DFT results

We ran r2SCAN+rVV10 on R-3m YOF(01-12) grown on Im-3m W(111) (remark: an idealized interface; this method failed its lab check) and found that its reciprocal of the relaxed-ion interface capacitance per unit area is -1.3 m²/F and its excess equivalent oxide thickness Δteq with ions relaxed in the field is -0.4 Å.
We ran r2SCAN+rVV10 on P6_3/m Si3N4(0001) grown on Fm-3m Pd(111) (remark: an idealized interface; this method failed its lab check) and found that its reciprocal of the relaxed-ion interface capacitance per unit area is -1.0 m²/F and its excess equivalent oxide thickness Δteq with ions relaxed in the field is -0.3 Å.
We ran r2SCAN+rVV10 on C2/m Al2O3(100) on Fm-3m Au(100) (remark: an idealized interface; this method failed its lab check) and found that its reciprocal of the relaxed-ion interface capacitance per unit area is 2.3 m²/F and its excess equivalent oxide thickness Δteq with ions relaxed in the field is 0.8 Å.
We ran r2SCAN+rVV10 on P2_1/c HfO2(10-1) grown on Im-3m Fe(110) (remark: an idealized interface; this method failed its lab check) and found that its reciprocal of the relaxed-ion interface capacitance per unit area is -0.2 m²/F and its excess equivalent oxide thickness Δteq with ions relaxed in the field is -0.1 Å.